Simulation summary

## InSnTe3 [C2/m]
r²SCAN+rVV10 results
field gradient Vzz (In): 11.6 ×10²¹ V/m²
field gradient's asymmetry (In): 0.06
quadrupole coupling size (In): 217 MHz
highest NQR line (In): 36.2 MHz
field gradient Vzz (Sn): 5.54 ×10²¹ V/m²
field gradient's asymmetry (Sn): 0.05

## SrMg2S3 [P-3m1]
r2SCAN meta-GGA results
field gradient Vzz (Sr): -3.72 ×10²¹ V/m²
field gradient's asymmetry (Sr): 0.00
quadrupole coupling size (Sr): 27.4 MHz
highest NQR line (Sr): 4.57 MHz
field gradient Vzz (Mg): 0.23 ×10²¹ V/m²
field gradient's asymmetry (Mg): 0.00

## Ca2CrZrO6 [P21/c]
r²SCAN+U results
field gradient Vzz (Ca): -2.06 ×10²¹ V/m²
field gradient's asymmetry (Ca): 0.26
quadrupole coupling size (Ca): 2.03 MHz
highest NQR line (Ca): 0.432 MHz
field gradient Vzz (Cr): -8.65 ×10²¹ V/m²
field gradient's asymmetry (Cr): 0.05

## Cs2LiPuI5 [Cmc21]
r²SCAN+U results
field gradient Vzz (Li): 0.086 ×10²¹ V/m²
field gradient's asymmetry (Li): 0.56
quadrupole coupling size (Li): 0.083 MHz
highest NQR line (Li): 0.044 MHz

## AgSnSbTe3 [P21/m]
r²SCAN+rVV10 results
field gradient Vzz (Ag): -2.77 ×10²¹ V/m²
field gradient's asymmetry (Ag): 0.39
field gradient Vzz (Sn): 6.31 ×10²¹ V/m²
field gradient's asymmetry (Sn): 0.23
field gradient Vzz (Sb): -1.72 ×10²¹ V/m²
field gradient's asymmetry (Sb): 0.17

## LiMgPd2In2 [P-3m1]
r2SCAN meta-GGA results
field gradient Vzz (Li): 0.03 ×10²¹ V/m²
field gradient Vzz (Mg): 1.50 ×10²¹ V/m²
field gradient's asymmetry (Mg): 0.00
quadrupole coupling size (Mg): 7.20 MHz
highest NQR line (Mg): 2.16 MHz
field gradient Vzz (In): -3.60 ×10²¹ V/m²

## La2Pd3ZnGa4 [P-4m2]
r2SCAN meta-GGA results
field gradient Vzz (La): 6.03 ×10²¹ V/m²
field gradient's asymmetry (La): 0.04
quadrupole coupling size (La): 30.0 MHz
highest NQR line (La): 6.44 MHz
field gradient Vzz (Zn): -1.49 ×10²¹ V/m²
field gradient's asymmetry (Zn): 0.00

## SrCaZnSbP [Cmc21]
r²SCAN+rVV10 results
field gradient Vzz (Sr): 5.91 ×10²¹ V/m²
field gradient's asymmetry (Sr): 0.14
quadrupole coupling size (Sr): 43.6 MHz
highest NQR line (Sr): 7.25 MHz
field gradient Vzz (Ca): 3.12 ×10²¹ V/m²
field gradient's asymmetry (Ca): 0.02

## ordered Nb3In0.75Al0.25 [Pmmm]
r2SCAN meta-GGA results
field gradient Vzz (Al): -0.54 ×10²¹ V/m²
field gradient's asymmetry (Al): 0.37
quadrupole coupling size (Al): 1.90 MHz
highest NQR line (Al): 0.555 MHz

## Mn5Si [C2/m]
r2SCAN meta-GGA results
field gradient Vzz (Si): 0.87 ×10²¹ V/m²
field gradient's asymmetry (Si): 0.66

## CdInPuBr6 [P-31c]
r²SCAN+U results
field gradient Vzz (Br): -14.0 ×10²¹ V/m²
field gradient's asymmetry (Br): 0.51
quadrupole coupling size (Br): 105 MHz
highest NQR line (Br): 54.6 MHz

## Fe2CoAlC [P4/mmm]
r2SCAN meta-GGA results
field gradient Vzz (Al): 0.48 ×10²¹ V/m²
field gradient's asymmetry (Al): 0.67
quadrupole coupling size (Al): 1.72 MHz
highest NQR line (Al): 0.480 MHz
field gradient Vzz (C): 0.33 ×10²¹ V/m²
field gradient's asymmetry (C): 0.73

## Ca2ZnCrN4 [Pmn21]
r2SCAN meta-GGA results
field gradient Vzz (Ca): 3.53 ×10²¹ V/m²
field gradient's asymmetry (Ca): 0.78
quadrupole coupling size (Ca): 3.49 MHz
highest NQR line (Ca): 0.698 MHz
field gradient Vzz (Zn): -4.84 ×10²¹ V/m²
field gradient's asymmetry (Zn): 0.85

## Ce5Ga2Ge [I4/mcm]
r2SCAN meta-GGA results
field gradient Vzz (Ga): -2.74 ×10²¹ V/m²
field gradient's asymmetry (Ga): 0.34
quadrupole coupling size (Ga): 11.3 MHz
highest NQR line (Ga): 5.76 MHz
field gradient Vzz (Ge): -5.41 ×10²¹ V/m²
field gradient's asymmetry (Ge): 0.00

## Y2CoRhZn [Imm2]
r2SCAN meta-GGA results
field gradient Vzz (Rh): -8.36 ×10²¹ V/m²
field gradient's asymmetry (Rh): 0.86
field gradient Vzz (Zn): 7.40 ×10²¹ V/m²
field gradient's asymmetry (Zn): 0.60
quadrupole coupling size (Zn): 21.8 MHz
highest NQR line (Zn): 6.17 MHz

## Sr2Ir4ZnGe3 [P-4m2]
r2SCAN meta-GGA results
field gradient Vzz (Sr): 1.24 ×10²¹ V/m²
field gradient's asymmetry (Sr): 0.67
quadrupole coupling size (Sr): 9.14 MHz
highest NQR line (Sr): 1.47 MHz
field gradient Vzz (Zn): 0.88 ×10²¹ V/m²
field gradient's asymmetry (Zn): 0.00

## PbSn3Te4 [Cmmm]
r²SCAN+rVV10 results
field gradient Vzz (Pb): 0.59 ×10²¹ V/m²
field gradient's asymmetry (Pb): 0.28

## BaSrRhIn [R3m]
r²SCAN+rVV10 results
field gradient Vzz (Ba): -4.17 ×10²¹ V/m²
field gradient's asymmetry (Ba): 0.00
quadrupole coupling size (Ba): 23.8 MHz
highest NQR line (Ba): 11.9 MHz
field gradient Vzz (Sr): 0.13 ×10²¹ V/m²
field gradient's asymmetry (Sr): 0.00

## BaBr3 [P21/m]
r²SCAN+rVV10 results
field gradient Vzz (Ba): 4.72 ×10²¹ V/m²
field gradient's asymmetry (Ba): 0.03
quadrupole coupling size (Ba): 27.0 MHz
highest NQR line (Ba): 13.5 MHz

## YbMn2Sb2 [P-3m1]
r²SCAN+rVV10 results
field gradient Vzz (Mn): -1.23 ×10²¹ V/m²
field gradient's asymmetry (Mn): 0.00
quadrupole coupling size (Mn): 9.78 MHz
highest NQR line (Mn): 2.93 MHz
field gradient Vzz (Sb): -0.36 ×10²¹ V/m²
field gradient's asymmetry (Sb): 0.00

## InCrSbF6 [P1]
r²SCAN+U+rVV10 results
field gradient Vzz (In): -7.58 ×10²¹ V/m²
field gradient's asymmetry (In): 0.25
quadrupole coupling size (In): 142 MHz
highest NQR line (In): 23.5 MHz
field gradient Vzz (Cr): 1.16 ×10²¹ V/m²
field gradient's asymmetry (Cr): 0.73

## Y9C4OI8 [Pmmn]
r²SCAN+rVV10 results
field gradient Vzz (O): -1.26 ×10²¹ V/m²
field gradient's asymmetry (O): 0.31
quadrupole coupling size (O): 0.777 MHz
highest NQR line (O): 0.229 MHz

## rucklidgeite (PbBi2Te4) [R-3m]
r²SCAN+rVV10 results
field gradient Vzz (Pb): -0.38 ×10²¹ V/m²
field gradient's asymmetry (Pb): 0.00
field gradient Vzz (Bi): 1.39 ×10²¹ V/m²
field gradient's asymmetry (Bi): 0.00
quadrupole coupling size (Bi): 14.2 MHz
highest NQR line (Bi): 2.37 MHz

## Y2ScSb3 [C2/m]
r²SCAN+rVV10 results
field gradient Vzz (Sc): 0.06 ×10²¹ V/m²
field gradient's asymmetry (Sc): 0.22
quadrupole coupling size (Sc): 0.327 MHz
highest NQR line (Sc): 0.070 MHz

## Bi2MnSbO8 [Cmmm]
r²SCAN+U results
field gradient Vzz (Bi): 10.9 ×10²¹ V/m²
field gradient's asymmetry (Bi): 0.14
quadrupole coupling size (Bi): 112 MHz
highest NQR line (Bi): 18.6 MHz
field gradient Vzz (Mn): -0.55 ×10²¹ V/m²
field gradient's asymmetry (Mn): 0.93

## GdAu2Zn3 [P6/mmm]
r2SCAN meta-GGA results
field gradient Vzz (Gd): 13.8 ×10²¹ V/m²
field gradient's asymmetry (Gd): 0.00
quadrupole coupling size (Gd): 424 MHz
highest NQR line (Gd): 212 MHz
field gradient Vzz (Zn): -4.16 ×10²¹ V/m²
field gradient's asymmetry (Zn): 1

## La3Pt4In2Ge2 [P-3m1]
r2SCAN meta-GGA results
field gradient Vzz (In): -6.59 ×10²¹ V/m²
field gradient's asymmetry (In): 0.00
quadrupole coupling size (In): 123 MHz
highest NQR line (In): 20.5 MHz
field gradient Vzz (Ge): 3.94 ×10²¹ V/m²
field gradient's asymmetry (Ge): 0.00

## Sc6SeO12 [R-3]
r2SCAN meta-GGA results
field gradient Vzz (Sc): -6.51 ×10²¹ V/m²
field gradient's asymmetry (Sc): 0.16
quadrupole coupling size (Sc): 34.6 MHz
highest NQR line (Sc): 7.40 MHz
field gradient Vzz (Se): -0.182 ×10²¹ V/m²
field gradient's asymmetry (Se): 0.00

## HfZr2N [Cmc21]
r2SCAN meta-GGA results
field gradient Vzz (Hf): 16.8 ×10²¹ V/m²
field gradient's asymmetry (Hf): 0.47
quadrupole coupling size (Hf): 1366 MHz
highest NQR line (Hf): 286 MHz
field gradient Vzz (N): 0.66 ×10²¹ V/m²
field gradient's asymmetry (N): 0.54

## BaSc2Pt9 [R-3m]
r2SCAN meta-GGA results
field gradient Vzz (Ba): 10.4 ×10²¹ V/m²
field gradient's asymmetry (Ba): 0.00
quadrupole coupling size (Ba): 59.3 MHz
highest NQR line (Ba): 29.7 MHz
field gradient Vzz (Sc): -0.07 ×10²¹ V/m²
field gradient's asymmetry (Sc): 0.00

## Mg5Ag4In4 [I4/m]
r2SCAN meta-GGA results
field gradient Vzz (Ag): -2.79 ×10²¹ V/m²
field gradient's asymmetry (Ag): 0.49
field gradient Vzz (In): 12.6 ×10²¹ V/m²
field gradient's asymmetry (In): 0.12
quadrupole coupling size (In): 236 MHz
highest NQR line (In): 39.2 MHz

## LaIrCN [P4/nmm]
r2SCAN meta-GGA results
field gradient Vzz (N): 1.95 ×10²¹ V/m²
field gradient's asymmetry (N): 0.00
quadrupole coupling size (N): 0.966 MHz
highest NQR line (N): 0.725 MHz